crystal, space group, case, method, remark, result
Co(0001) with 1.2 F/nm² on the terrace, -, "etch step *Co + *F → CoF(g) (the Co is an adatom, and takes F from the terrace), surface area of 0.84 nm² per cell", rev-vdW-DF2//r2SCAN+rVV10, not checked against measurements; its electronic state is in doubt; the open-shell product is less sure, E_des of the product from its lowest-energy adsorbed state found 3.88 eV
gaseous HfCl4(thf), -, name: tetrachloro(tetrahydrofuran)hafnium, G0W0@ωB97X-D3(BJ)//ωB97X-D3(BJ), not checked against measurements, "binding energy of occupied level 13, counted from the highest, with levels of like energy grouped 14.4 eV; binding energy of occupied level 14, counted from the highest, with levels of like energy grouped 15.4 eV; binding energy of occupied level 15, counted from the highest, with levels of like energy grouped 16.1 eV; binding energy of occupied level 16, counted from the highest, with levels of like energy grouped 16.2 eV; binding energy of occupied level 17, counted from the highest, with levels of like energy grouped 18.3 eV; binding energy of occupied level 18, counted from the highest, with levels of like energy grouped 20.9 eV"
C-type yttrium(III) oxide, -, "point defect Ti_Y, Y sublattice position coordinated by 6 O atoms, mean separation 2.28 Å, total spin magnetization 1 μB (charge state 0), 2 μB (charge state -1)", DD-r2SCAN, such values missed their lab check, vertical photoionisation energy for electron release from charge state -1 2.33 eV
a-Ga2O3 with interstitial H, -, "180-atom supercell, sample 3", r2SCAN + transition-state theory, a learned potential made the glass; not checked against measurements, proton-to-deuteron diffusion coefficient ratio at 100 °C 3.0; proton-to-deuteron diffusion coefficient ratio at 200 °C 2.3; proton-to-deuteron diffusion coefficient ratio at 300 °C 1.9; proton-to-deuteron diffusion coefficient ratio at 400 °C 1.7
Sc-substituted m-phase ZrO2 (P21/c) with a Sc cation fraction of 12.5% and a compensating O-vacancy fraction of 3.12%, -, "polar-phase (111) in-plane lattice, ε∥ = +2%, this phase in its lowest-energy epitaxial orientation, single quasirandom Zr28Sc4O62 supercell", LDA, not checked against measurements, calculated VBM–CBM gap (counting any defect levels) 3.45 eV
a Si vacancy with added 3 H near the interface of HfO2 on Si(001), -, "3.1 Å into the Si from interface 1, the upper (001) face of Si against HfO2", HSE06, one site in one model; includes a wider rearrangement of the stack; not checked against measurements, "binding energy of 3 H relative to free atoms (positive = bound), in charge state 0 before and after 8.45 eV"
CH2CCHC(CH2)OH* → CH2CCHC(CH2)O* + H* on the Ni/Si-terminated NiSi(010) surface (lattice parameters b < a < c), -, -, RPBE//rev-vdW-DF2, -, "energy barrier for the surface reaction from the adsorbed initial state 0.88 eV; apparent activation barrier, referenced to the gas-phase reactant -1.19 eV"
clean AlN(11-20), -, "neutral S atom on N's site, 1.07 nm² cell", r2SCAN+rVV10, "the reference has a trapped carrier, so it depends on that one's depth", mean length of the S atom's bonds to the host (in the top atomic layer) 2.32 Å; mean length of the S atom's bonds to the host (in the second atomic layer) 2.28 Å; mean length of the S atom's bonds to the host (in the third atomic layer) 2.25 Å; mean length of the S atom's bonds to the host (in the fourth atomic layer) 2.23 Å; mean length of the S atom's bonds to the host (in the fifth atomic layer) 2.22 Å
HfC, Fm-3m, "added Ge atom, having taken the site of one C, which it pushed off", r2SCAN, -, Ge Bader charge -0.89 e; atomic magnetic moment of germanium 0 μ_B; relaxation volume 19.7 Å³; minimum Ge-C distance 2.07 Å; minimum Ge-Hf distance 2.51 Å
bare a-Al2O3, -, "etch step *OH + *OH → *O + H2O(g) (H2O forming from OH and a neighbouring OH; once the site has reacted with 2 HCl), initial bond lengths at the reacting O: O–H 0.97, O–Al 1.85, 1.88 and 2.40 Å, cleaved bond 0.97 Å, 1.11 nm² supercell", r2SCAN+rVV10, one patch of a glass that a learned potential made; the initial surface may have a lower form, highest occupied orbital energy of the initial slab on the absolute vacuum scale -7.58 eV; pre-reaction lowest unoccupied energy level of the slab with respect to vacuum -3.09 eV
Cu, Fm-3m, "Mo-Mo pair (Mo on Cu's site), 108-site supercell", RPBE on rescaled r2SCAN geometries, "not checked against measurements; the interaction reaches far, so further shells and periodic images may matter; only an order of magnitude, with no vibrational entropy", "log₁₀ K_pair at 100 °C (dilute-limit equilibrium ratio of pair concentration to the product of isolated-solute concentrations, all per host atom) 16.5; log₁₀ K_pair at 400 °C (dilute-limit equilibrium ratio of pair concentration to the product of isolated-solute concentrations, all per host atom) 9.5"
niobium trialuminide (NbAl3), "I4/mmm, tetragonal", "Si solute, chemical-potential range limited by precipitation of the pure elements or by vacancies forming spontaneously, without other compounds as competing phases", PBEsol on r2SCAN geometries, the same calculation in r2SCAN missed its lab check, "equilibrium activation energy for diffusion by the Al vacancy mechanism, relative to its most stable site (Nb-rich limit) 2.49 eV; Al-rich equilibrium activation enthalpy of diffusion via V_Al, with its most stable site as the zero of energy 3.06 eV"
H at an interstitial site in amorphous Sn-Zn oxide (Sn:Zn = 1:1 at. ratio), -, averaged across sites, DD-PBE0, a learned potential made the glass; not checked against measurements; in r2SCAN it would probably ionise first at some sites, "easiest single-hop barrier for hydrogen migration among the metal cations, charge state -1 0.97 eV"
gaseous Se(OEt)2, -, name: diethoxoselenium, binary-encounter-Bethe (BEB) theory on Hartree-Fock orbitals with an ωB97M-V threshold, this method missed its lab check, maximum total electron ionization cross section σ_max 17.1 Å²
magnesium monoxide (MgO), -, "point defect Ti_Mg, charge 0, spin 1, about C2h symmetry, nucleus: Ti with 6 O at 2.14 to 2.19 Å, part of the defect and with the most spin", DD-PBE0 on HSE06 geometries, "transition-metal guests' couplings missed their lab check; the orbital term is left out, and may be large", "axial component of the ⁴⁷Ti hyperfine tensor, (A∥ − a_iso)/2 -6.95 MHz"
O2* dissociation to 2 O* on Ru(10-15) + 1.2 dmpd/nm², -, "1.69 nm² cell, dmpd: 2,4-dimethylpentadienyl", RPBE//rev-vdW-DF2, -, activation barrier for the back reaction starting from separately adsorbed products 3.43 eV
"indium zinc oxide (amorphous, 2 In per 1 Zn)", -, "O atom (bonded to 2 In and 2 Zn; 2.19 Å from the defect) at interstitial H (charge -1; as a hydroxyl; nearest metals Zn at 2.5 Å, Zn at 2.6 Å, Zn at 2.6 Å, In at 2.7 Å and In at 2.8 Å)", LAK on r2SCAN geometries, "such values missed their lab check; a learned potential made the glass; it may ionize in a larger cell; metals trap two of the electrons, and in HSE06 such forms are almost never as stable as charge +1; the sign means little, as η is near 1", nuclear quadrupole coupling constant C_Q of ¹⁷O -2.89 MHz
platinum dialuminide (PtAl2), "Fm-3m, cubic", "one B atom captured by the Pt monovacancy, vacancy creation plus B insertion beside 8 Al, B2H6 dissociating to supply B and give off H2, removed Pt at the pure element's chemical potential", r2SCAN, not checked against measurements, energy of solution ΔE_sol (ZPE not included) 2.86 eV; zero-point-corrected energy of solution ΔE_sol 2.49 eV
m-hafnium dioxide, -, "Y_Hf-V_O, O sublattice position coordinated by 3 Hf atoms, mean separation 2.08 Å, total spin magnetization 0 μB (charge state -1), 1 μB (charge state -2)", r2SCAN + one-dimensional multiphonon theory with HSE06 coupling, "the pair isn't bound at some charges; one charge would lose its carrier to a band; such values missed their lab check badly, and real capture can be far faster", "electron-capture cross section of the -1 charge state at room temperature, direct multiphonon process 6.4e-21 cm²"
O on N's site with added H near the interface of Si3N4 on the polar faces of GaN, -, "interface 1 (Si3N4 on Ga-polar GaN(0001)), 3.9 Å into the GaN", HSE06, one site in one model; not checked against measurements, "H passivation (binding) energy vs. interstitial H at 4.9 Å depth in GaN, EF − E_VBM = 0 in GaN, positive if bound -0.87 eV; binding energy of H (positive for bound) referenced to the H interstitial 4.9 Å deep in GaN, EF at midgap of GaN -0.87 eV; binding energy (positive if bound) relative to interstitial H 4.9 Å into the GaN, Fermi level at the CBM of GaN 1.30 eV"
"gallium zinc oxide (amorphous, 1 Ga per 5 Zn)", -, "Zn atom (bonded to 5 O; 3.17 Å from the defect) at an O vacancy with one H 2.4 Å away (charge -1; as H on metal; the missing O was bonded to 4 Zn; the metals nearest to the vacant site are Zn at 1.6 Å, Zn at 1.6 Å, Zn at 1.8 Å, Zn at 2.3 Å and Zn at 3.2 Å)", HSE06 on r2SCAN geometries, "such values missed their lab check; a learned potential made the glass; the structure isn't a minimum in HSE06; it may ionize in a larger cell; metals trap two of the electrons, and in HSE06 such forms are almost never as stable as charge +1", ⁶⁷Zn C_Q -9.6 MHz
"Al/H co-substituted polar orthorhombic HfO2, Al at 3.12% of the cation sublattice and H at 1.56% of the anion sublattice", -, "zero external stress, single Hf31AlO63H SQS cell, lowest-lying free (unconstrained) switching path found, 32-f.u. cell", r2SCAN+rVV10, not checked against measurements, "energy barrier to polarisation reversal, ΔEb 67.6 meV per formula unit"
indium monophosphide (InP), -, "point defect Mo_In, ground-state configuration in each charge state", HSE06, -, "relaxation volume in charge state +1 with the Fermi level at the valence band maximum -7.5 Å³; Ω_rel for q = +1 with EF at the conduction-band minimum 6.7 Å³; strain derivative of the defect formation energy, dE_f/dε, for biaxial tension in the (001) plane, q = +1, EF at the VBM 30 meV/%; slope of defect formation energy vs. tensile strain, uniaxial stress along [110], charge +1, Fermi level at the valence band edge 15 meV/%"
uncovered (110) face of molybdenum, -, "band of the antisymmetric Mo-C stretch of C bonded to three Mo, O and W (the 2nd highest in wavenumber of 3 such; one mode per cell) at the reacting site after the step W(CO)6 → W(CO)5* + CO*, in-plane cell area of 1.1 nm²", PBEsol, such values missed their lab check in r2SCAN+rVV10; the product may have lower forms, band position (harmonic approximation) 391 cm-1
interstitial O at the Σ5 (310)[001] symmetric tilt grain boundary in θ-CuAl2, -, solute coverage 1.1 atoms/nm², RPBE, not checked against measurements; may include another fault beside the boundary, E_seg at the most stable site vs. the same site type in bulk CuAl2 (negative if bound) -0.17 eV
unsupported 6-cation-layer ZrO2 (101) slab cleaved from the tetragonal P42/nmc phase, -, "indexed on a 3.6 × 3.6 × 5.2 Å cell, with 2 H2O taken up on each face, doped with 2 Gd for Zr and 1 O vacancy per 45 Å² cell, dopants in the outermost cation layer", PBEsol on r2SCAN+rVV10 geometries, not checked against measurements; sensitive to the arrangement of H, doping-induced change in the vacuum level difference (dopant-side surface minus opposite surface) -1.15 eV
tantalum(IV) carbide (TaC), "Fm-3m, cubic", "Pd solute, chemical-potential range limited by precipitation of the pure elements or by vacancies forming spontaneously, without other compounds as competing phases", RPBE on r2SCAN geometries, the same calculation in r2SCAN missed its lab check, "equilibrium activation energy for diffusion by the C vacancy mechanism, relative to its most stable site (Ta-rich limit) 2.93 eV; C-rich equilibrium activation enthalpy of diffusion via V_C, with its most stable site as the zero of energy 4.02 eV"
a-In2O3, -, "one He atom, at one cell's bottleneck, in a ring of 3 In and 3 O atoms, centred 1.84 Å from the nearest atom of the undisturbed glass, closest contact He to O 1.99 Å", transition-state theory on r2SCAN+rVV10, not checked against measurements; a learned potential made the glass; bonds of the glass change; uncertain by an order of magnitude or more; a real film may be far more permeable, common logarithm of that cell's permeation coefficient in mol/(m s Pa) for a dilute gas at 25 °C -46.4; common logarithm of that cell's permeation coefficient in mol/(m s Pa) for a dilute gas at 200 °C -34.3; common logarithm of that cell's permeation coefficient in mol/(m s Pa) for a dilute gas at 400 °C -28.2
α-cristobalite SiO2(101) with 4.9 single silanols per nm², -, "C atom (in C2H6ClO3Si; bonded to 3 H and Si) of the adsorbed product of the step O-SiMe2Cl* + O3 → O-SiMeCl(OOOMe)* (earlier: SiMe2Cl2 binds at O-H and loses Cl as HCl), coverage 0.61 per nm²", r2SCAN on r2SCAN+rVV10 geometries, the product may have lower forms, "Q_Bader of C (ground state) -0.80 e; C Bader charge (core-hole state, incl. hole charge) -1.45 e; screening electrons gained by the adsorbate with the core hole (Bader count, which overstates charge transfer) 0.08"
rhombohedral LaAlO3, R-3c, "F migration by the vacancy mechanism, path: the lowest for long-range travel, on O's site, paired with a vacancy of O, charge +3", r2SCAN, "rough, as the host's stress is far from linear; the pair may not be bound; a rival form or path lies close; an unconfirmed saddle; not checked against measurements", "activation energy for migration under hydrostatic strain, volume change -1.5% 0.810 eV; activation energy for migration under hydrostatic strain, volume change +1.5% 0.626 eV; migration energy at +2% biaxial strain in the (001) plane 0.547 eV; diffusion barrier for the most favourable orientation under uniaxial [100] loading, strain -1% 0.715 eV; diffusion barrier for the most favourable orientation under uniaxial [100] loading, strain +1% 0.691 eV"
a-In–Ga–Zn–O with cation ratio In:Ga:Zn = 10:1:1, -, "In atom (with a share of the trapped electrons; neighbours O at 2.07, 2.13 and 2.13 Å; H at 2.34 Å; nearest metal In at 2.97 Å; 1.66 Å from the defect) at an O vacancy with one H 3.6 Å away (charge -1; as H on metal; the missing O was bonded to 3 In and 1 Zn; the metals nearest to the vacant site are In at 1.7 Å, In at 2.0 Å, In at 2.3 Å, In at 3.5 Å and In at 3.9 Å)", HSE06 on r2SCAN geometries, "such values missed their lab check, which had only other elements; a learned potential made the glass; it may ionize in a larger cell; metals trap two of the electrons, and in HSE06 such forms are almost never as stable as charge +1; the sign means little, as η is near 1", ¹¹⁵In NQCC (C_Q) 219 MHz; electric-field-gradient (EFG) asymmetry η 0.89
"indium zinc oxide (amorphous, 1 In per 3 Zn)", -, "Zn atom (bonded to 4 O at 1.95 to 2.04 Å), undefected host, quenched structure no. 5", r2SCAN with semicore states, such values missed their lab check; a learned potential made the glass, ⁶⁷Zn C_Q 17.4 MHz